DFT results

Calculations on an In atom (bonded to 5 O and 1 H; to 6 O without the defect; 2.02 Å from the defect) at interstitial H (charge -1; as H on metal; nearest metals Zn at 1.8 Å, In at 2.0 Å, In at 2.1 Å, Zn at 2.9 Å and Zn at 2.9 Å) in a-InZnO (In:Zn = 1:2) with HSE06 on r2SCAN geometries (remark: such values missed their lab check, which had only other elements; a learned potential made the glass; usually not the lowest form at this charge; includes a lasting rearrangement of the glass) yield a quadrupole coupling constant C_Q of ¹¹⁵In of -193 MHz. Calculations on the gas-phase protolysis RhCp(CO)2 + CH3SH → Rh(CH3S)(CO)2 + CpH with PBE0-D3(BJ)//ωB97X-D3(BJ) (remark: the same calculation in ωB97M-V missed its lab check on activation energies; the saddle lies below the separated products; part of the path wasn't followed, so the barrier may be higher) yield an enthalpic barrier at 298 K from infinitely separated reactants along the singlet reaction path of 48.0 kJ mol⁻¹. Calculations on the etch step (*Si)2(*SiH)SiH → the surface without it + SiH2(g) (SiH2 leaving, with its neighbour's H) on H-terminated Si(100)-(2×1) (one H per dimer atom) (1.18 nm² cell) with r2SCAN+rVV10 (remark: the saddle covers only part of the step) yield a Si-H distance at the transition state (a bond that the reaction forms) of 1.60 Å, a scissile Si–H bond length in the transition structure of 2.13 angstrom, a Si-Si distance at the transition state (a bond that the reaction breaks, shortest of 3) of 2.36 Å, a Si-Si distance at the transition state (a bond that the reaction breaks, longest of 3) of 2.46 Å and a TS imag. freq. (lower limit) of 483 cm⁻¹. Calculations on an O atom (bonded to 3 Al at 1.74 to 1.79 Å; 2.9 Å from the defect's centre; 1.2 Å into the amorphous Al2O3 from the interface at the N face (000-1) of Al0.25Ga0.75N) at an N dangling bond (backed by three Al) with S in place of the N (charge 0; 0.7 Å into the Al0.25Ga0.75N from the interface at the N face (000-1) of Al0.25Ga0.75N) in a stack of Al2O3 film on the Al0.25Ga0.75N(0001) substrate with HSE06 ΔSCF (remark: atoms' shifts narrowly missed their lab check; one small model of the interface; the glass has partly ordered) yield an O 1s core-electron binding energy shift (ΔCEBE), zeroed at the interior average of the amorphous Al2O3 film without the defect of 0.54 eV. With LAK on r2SCAN geometries, we obtain for an O atom (bonded to 1 In and 2 Ga; 3.20 Å from the defect) at interstitial H (charge -1; as a hydroxyl; nearest metals Ga at 2.4 Å, Ga at 2.7 Å, In at 2.8 Å, In at 3.0 Å and Ga at 3.1 Å) in a-In–Ga–Zn–O with cation ratio In:Ga:Zn = 1:4:1 (remark: such values missed their lab check; a learned potential made the glass; metals trap two of the electrons, and in HSE06 such forms are almost never as stable as charge +1) a C_Q(¹⁷O) of 4.52 MHz. Calculations on the etch step (*O)3Si(OH) + HF(g) → (*O)2SiF(OH) + *OH (HF breaking the Si-O back bond, with a neighbouring group of the surface as the proton's relay) on α-quartz SiO2(10-10) with 7.6 vicinal silanols per nm² (1.31 nm² cell) with transition-state theory on rev-vdW-DF2//r2SCAN+rVV10 (remark: r2SCAN+rVV10 missed its lab check on barriers) yield a log10 reaction rate (s⁻¹ per free site, from gas, 1 Torr, 25 °C) of -23.8, a log10 reaction rate (s⁻¹ per free site, from gas, 1 Torr, 250 °C) of -12.8, a log10 reaction rate (s⁻¹ per free site, from gas, 1 Torr, 600 °C) of -6.9, a log10 of the rate constant in s⁻¹ for reaction from the adsorbed state at 25 °C of -23.7, a log10 of the rate constant in s⁻¹ for reaction from the adsorbed state at 250 °C of -8.4 and a log10 of the rate constant in s⁻¹ for reaction from the adsorbed state at 600 °C of -0.3. Calculations on rocksalt SrO with 2 Sr replaced by Be in a supercell of 16 formula units (one quasi-random cell, stress-free, space group P-1) with r2SCAN+rVV10 (remark: not checked against measurements) yield an effective coordination number of Sr of 5.6, a greatest distance of any Sr atom from its ideal site of 0.33 angstrom and a greatest distance of any O atom from its ideal site of 0.64 angstrom. With r2SCAN, we obtain for substitutional antimony on an zirconium site in a-ZrB2 (mean over sites) (remark: not checked against measurements; a learned potential made the glass) a site-substitution energy against elemental bulk Sb and Zr of 4.11 eV. Calculations on gaseous SiCl3(hmds) (name: (bis(trimethylsilyl)amino)trichlorosilane) with r2SCAN-D4//ωB97X-D3(BJ) (remark: not checked against measurements) yield a vertical ionization energy of 8.74 eV, an adiabatic ionization energy of 8.39 eV, an EA_adiab of 0.58 eV and a vertical photodetachment energy of the anion of 2.71 eV. Calculations on a B atom (bonded to 3 Cl, and to 2 Cu of the surface) of intact adsorbed BCl3 on bare Cu(100) (coverage 0.99 per nm²) with RPBE ΔSCF on r2SCAN+rVV10 geometries (remark: not checked against measurements) yield an E_B(B 1s) + Φ(adsorbate-free surface) − E_B(B 1s of B bonded to 3 Cl in gas-phase BCl3) of -4.04 eV. Calculations on Pt on Ti's site in rutile TiO2 (P42/mnm) (charge +2, spin 1, about C1 symmetry, nucleus: O with 3 Ti at 1.96 to 1.97 Å, 2.76 Å from the atom with the most spin, mean of 3 alike) with DD-PBE0 on HSE06 geometries yield a Fermi contact hyperfine coupling a_iso of ¹⁷O of -2.22 MHz, a ¹⁷O anisotropic HFCC A_aniso (A∥ = A_iso + 2A_aniso) of -1.60 MHz, a ¹⁷O quadrupole coupling constant of 1.55 MHz and a Voronoi spin population of the atom of 0.025 electrons. With rev-vdW-DF2, we obtain for an ordered monolayer of the phosphonic acid C11H23O3P (R-PO(OH)2 → RPO3H* + ½ H2, R = undec-10-enyl) on unmodified rhodium (111) (4.02 molecules per nm², 1 per cell) (remark: this kind of calculation missed its lab check) a monolayer height, measured from the uncoated surface's highest atom to the molecules' highest atom with H omitted of 12.6 angstrom.